Task: estimate the r2SCAN meta-GGA result for Gd2Pd6Si (space group R-3m).
Answer: number of electrons in occupied 5d states per Gd atom 1.9, occupied Gd 5d band center relative to the Fermi level -3.24 eV, number of electrons in occupied 4f states per Gd atom 7.1, occupied Gd 4f band center relative to the Fermi level -5.64 eV, number of electrons in occupied 4d states per Pd atom 9.3 and occupied Pd 4d band center relative to the Fermi level -3.53 eV

Q: What does r2SCAN meta-GGA give for Tb2CoGa8 (space group P4/mmm)?
A: The number of electrons in occupied 5d states per Tb atom is 2.6, the occupied Tb 5d band center relative to the Fermi level is -2.91 eV, the number of electrons in occupied 3d states per Co atom is 8.0, the occupied Co 3d band center relative to the Fermi level is -1.80 eV, the number of electrons in occupied 4s states per Ga atom is 1.1 and the occupied Ga 4s band center relative to the Fermi level is -6.42 eV.

Q: What does r2SCAN meta-GGA give for ScAuIn (space group P-62c)?
A: The number of electrons in occupied 5p states per In atom is 2.6 and the occupied In 5p band center relative to the Fermi level is -3.00 eV.

Q: What does r²SCAN+rVV10 give for TlInGeCl6 (space group P312)?
A: The number of electrons in occupied 4s states per Ge atom is 2.0, the barycentre of the filled part of the Ge 4s band referenced to the valence band edge Ev is -5.56 eV, the number of electrons in occupied 4p states per Ge atom is 1.5, the number of electrons in occupied 3p states per Cl atom is 5.4 and the barycentre of the filled part of the Cl 3p band referenced to the valence band edge Ev is -2.54 eV.

Task: estimate the r2SCAN meta-GGA result for La2PuTaN5 (space group Cmc21).
Answer: number of electrons in occupied 5f states per Pu atom 5.0, barycentre of the filled part of the Pu 5f band referenced to the valence band edge Ev -1.14 eV, number of electrons in occupied 5d states per Ta atom 2.7, barycentre of the filled part of the Ta 5d band referenced to the valence band edge Ev -4.17 eV, number of electrons in occupied 2p states per N atom 3.9 and barycentre of the filled part of the N 2p band referenced to the valence band edge Ev -2.96 eV

Q: What does r2SCAN meta-GGA give for Nb3Mn8Ga (space group P3m1)?
A: The number of electrons in occupied 4p states per Ga atom is 2.7 and the occupied Ga 4p band center relative to the Fermi level is -3.37 eV.

Q: What does r²SCAN+rVV10 give for Rb4LiI5 (space group R-3m)?
A: The number of electrons in occupied 4p states per Rb atom is 6.0, the barycentre of the filled part of the Rb 4p band referenced to the valence band edge Ev is -9.56 eV, the number of electrons in occupied 5p states per I atom is 5.7 and the barycentre of the filled part of the I 5p band referenced to the valence band edge Ev is -0.69 eV.

Q: What does r²SCAN+rVV10 give for Cs2CoRhS4 (space group Fddd)?
A: The number of electrons in occupied 5p states per Cs atom is 6.0, the barycentre of the filled part of the Cs 5p band referenced to the valence band edge Ev is -8.72 eV, the number of electrons in occupied 3d states per Co atom is 7.4, the barycentre of the filled part of the Co 3d band referenced to the valence band edge Ev is -3.45 eV, the number of electrons in occupied 4d states per Rh atom is 7.8 and the barycentre of the filled part of the Rh 4d band referenced to the valence band edge Ev is -3.70 eV.

Task: estimate the r2SCAN meta-GGA result for Ni3Ir (space group Pm-3m).
Answer: number of electrons in occupied 3d states per Ni atom 8.7, occupied Ni 3d band center relative to the Fermi level -2.48 eV, number of electrons in occupied 5d states per Ir atom 8.1 and occupied Ir 5d band center relative to the Fermi level -3.37 eV

Task: estimate the r²SCAN+rVV10 result for C6H6S6 (space group P21/c).
Answer: number of electrons in occupied 2p states per C atom 3.2, number of electrons in occupied 1s states per H atom 0.6, barycentre of the filled part of the H 1s band referenced to the valence band edge Ev -6.58 eV, number of electrons in occupied 3p states per S atom 4.0 and barycentre of the filled part of the S 3p band referenced to the valence band edge Ev -3.68 eV

Q: What does r²SCAN+U give for Ba2CrTaO6 (space group P63/mmc)?
A: The number of electrons in occupied 2p states per O atom is 5.1 and the barycentre of the filled part of the O 2p band referenced to the valence band edge Ev is -2.99 eV.

Task: estimate the r²SCAN+rVV10 result for Au2RuF8 (space group P-1).
Answer: number of electrons in occupied 5d states per Au atom 9.2, occupied Au 5d band center relative to the Fermi level -3.13 eV, number of electrons in occupied 4d states per Ru atom 5.3, occupied Ru 4d band center relative to the Fermi level -5.23 eV, number of electrons in occupied 2p states per F atom 5.5 and occupied F 2p band center relative to the Fermi level -4.84 eV

Q: What does r²SCAN+rVV10 give for C8H7N3O (space group P21/c)?
A: The number of electrons in occupied 2p states per C atom is 2.7, the barycentre of the filled part of the C 2p band referenced to the valence band edge Ev is -5.33 eV, the number of electrons in occupied 1s states per H atom is 0.7, the barycentre of the filled part of the H 1s band referenced to the valence band edge Ev is -6.77 eV, the number of electrons in occupied 2p states per O atom is 4.7 and the barycentre of the filled part of the O 2p band referenced to the valence band edge Ev is -4.79 eV.

Task: estimate the r2SCAN meta-GGA result for LaFe2B6 (space group Immm).
Answer: number of electrons in occupied 2p states per B atom 2.5 and occupied B 2p band center relative to the Fermi level -5.09 eV

Task: estimate the r2SCAN meta-GGA result for K2Ni2USe4 (space group P-1).
Answer: number of electrons in occupied 3p states per K atom 6.0, occupied K 3p band center relative to the Fermi level -14.84 eV, number of electrons in occupied 3d states per Ni atom 8.8, occupied Ni 3d band center relative to the Fermi level -1.87 eV, number of electrons in occupied 6d states per U atom 2.5 and number of electrons in occupied 5f states per U atom 3.0

Task: estimate the r2SCAN meta-GGA result for HfNiCu (space group I4mm).
Answer: number of electrons in occupied 5d states per Hf atom 3.3, occupied Hf 5d band center relative to the Fermi level -2.79 eV, number of electrons in occupied 3d states per Ni atom 8.8, occupied Ni 3d band center relative to the Fermi level -2.00 eV, number of electrons in occupied 3d states per Cu atom 9.6 and occupied Cu 3d band center relative to the Fermi level -3.62 eV

Task: estimate the r²SCAN+rVV10 result for TlPdPaS3 (space group Cmcm).
Answer: number of electrons in occupied 5f states per Pa atom 1.7, barycentre of the filled part of the Pa 5f band referenced to the valence band edge Ev -1.90 eV, number of electrons in occupied 3p states per S atom 4.3 and barycentre of the filled part of the S 3p band referenced to the valence band edge Ev -3.54 eV

Q: What does r²SCAN+rVV10 give for RbZnInBr4 (space group P21/m)?
A: The number of electrons in occupied 5p states per In atom is 0.8, the number of electrons in occupied 4p states per Br atom is 5.6 and the barycentre of the filled part of the Br 4p band referenced to the valence band edge Ev is -1.92 eV.

Task: estimate the r²SCAN+rVV10 result for CuAuTe2 (space group C2/m).
Answer: number of electrons in occupied 5p states per Te atom 4.4 and occupied Te 5p band center relative to the Fermi level -3.47 eV

Task: estimate the r2SCAN meta-GGA result for Ba2Pt4AgSb3 (space group P-4m2).
Answer: number of electrons in occupied 5s states per Sb atom 1.7, occupied Sb 5s band center relative to the Fermi level -9.89 eV, number of electrons in occupied 5p states per Sb atom 3.7 and occupied Sb 5p band center relative to the Fermi level -3.66 eV

Task: estimate the r2SCAN meta-GGA result for Mg6AuIn (space group P-6m2).
Answer: number of electrons in occupied 5d states per Au atom 9.8, occupied Au 5d band center relative to the Fermi level -4.95 eV, number of electrons in occupied 5s states per In atom 1.7, occupied In 5s band center relative to the Fermi level -6.02 eV, number of electrons in occupied 5p states per In atom 3.8 and occupied In 5p band center relative to the Fermi level -2.82 eV

Q: What does r2SCAN meta-GGA give for LaScAg2Sn2 (space group P3m1)?
A: The number of electrons in occupied 4d states per Ag atom is 9.7, the occupied Ag 4d band center relative to the Fermi level is -5.47 eV, the number of electrons in occupied 5s states per Sn atom is 1.4, the occupied Sn 5s band center relative to the Fermi level is -7.81 eV, the number of electrons in occupied 5p states per Sn atom is 3.3 and the occupied Sn 5p band center relative to the Fermi level is -2.45 eV.

Task: estimate the r2SCAN meta-GGA result for Ti5NbSb2 (space group P-4m2).
Answer: number of electrons in occupied 5p states per Sb atom 3.8 and occupied Sb 5p band center relative to the Fermi level -4.16 eV

Q: What does r²SCAN+rVV10 give for N2H3I3 (space group P21/m)?
A: The number of electrons in occupied 2p states per N atom is 3.9, the barycentre of the filled part of the N 2p band referenced to the valence band edge Ev is -5.40 eV, the number of electrons in occupied 1s states per H atom is 0.4, the barycentre of the filled part of the H 1s band referenced to the valence band edge Ev is -7.97 eV, the number of electrons in occupied 5p states per I atom is 4.7 and the barycentre of the filled part of the I 5p band referenced to the valence band edge Ev is -2.37 eV.

Task: estimate the r2SCAN meta-GGA result for MnRh4Zn3 (space group Pmmm).
Answer: number of electrons in occupied 3d states per Mn atom 5.5, occupied Mn 3d band center relative to the Fermi level -2.84 eV, number of electrons in occupied 4d states per Rh atom 8.6, occupied Rh 4d band center relative to the Fermi level -2.22 eV, number of electrons in occupied 3d states per Zn atom 10 and occupied Zn 3d band center relative to the Fermi level -6.79 eV

Task: estimate the r2SCAN meta-GGA result for Hf4ZrC5 (space group I4/m).
Answer: number of electrons in occupied 5d states per Hf atom 2.8, number of electrons in occupied 4d states per Zr atom 2.7, number of electrons in occupied 2p states per C atom 3.3 and occupied C 2p band center relative to the Fermi level -2.78 eV

Q: What does r2SCAN meta-GGA give for Mg2In8Sn (space group C2/m)?
A: The number of electrons in occupied 5p states per Sn atom is 2.5 and the occupied Sn 5p band center relative to the Fermi level is -3.02 eV.

Q: What does r2SCAN meta-GGA give for Hf2Co3Si (space group P63/mmc)?
A: The number of electrons in occupied 5d states per Hf atom is 3.2, the occupied Hf 5d band center relative to the Fermi level is -2.74 eV, the number of electrons in occupied 3d states per Co atom is 7.9, the occupied Co 3d band center relative to the Fermi level is -1.87 eV, the number of electrons in occupied 3p states per Si atom is 3.1 and the occupied Si 3p band center relative to the Fermi level is -4.18 eV.

Task: estimate the r2SCAN meta-GGA result for Ru4ZnAl5 (space group P4/mmm).
Answer: number of electrons in occupied 4d states per Ru atom 7.6, occupied Ru 4d band center relative to the Fermi level -2.21 eV, number of electrons in occupied 3d states per Zn atom 9.9, occupied Zn 3d band center relative to the Fermi level -8.07 eV, number of electrons in occupied 3p states per Al atom 2.1 and occupied Al 3p band center relative to the Fermi level -3.90 eV

Q: What does r2SCAN meta-GGA give for PtGeSe (space group Pca21)?
A: The number of electrons in occupied 5d states per Pt atom is 8.8, the barycentre of the filled part of the Pt 5d band referenced to the valence band edge Ev is -3.58 eV, the number of electrons in occupied 4s states per Ge atom is 1.5, the barycentre of the filled part of the Ge 4s band referenced to the valence band edge Ev is -8.31 eV, the number of electrons in occupied 4p states per Ge atom is 2.5 and the barycentre of the filled part of the Ge 4p band referenced to the valence band edge Ev is -3.44 eV.

Task: estimate the r2SCAN meta-GGA result for Ba3Pt3Zn2 (space group Cmcm).
Answer: number of electrons in occupied 5p states per Ba atom 6.0, occupied Ba 5p band center relative to the Fermi level -13.81 eV, number of electrons in occupied 5d states per Pt atom 9.5, occupied Pt 5d band center relative to the Fermi level -2.77 eV, number of electrons in occupied 3d states per Zn atom 10 and occupied Zn 3d band center relative to the Fermi level -7.45 eV

Q: What does r²SCAN+U give for MnSnF4 (space group P-1)?
A: The number of electrons in occupied 2p states per F atom is 5.7 and the barycentre of the filled part of the F 2p band referenced to the valence band edge Ev is -4.49 eV.